According to SevenNet-0 (machine-learned potential), TaRuCu<sub>4</sub> (#216) (remark: without LO-TO splitting) has a top zone-centre optical mode of 349 cm^-1.

According to DFT (PBEsol), Y<sub>4</sub>SeS<sub>2</sub> (#166) (remark: without LO-TO splitting) has a top zone-centre optical mode of 313 cm^-1.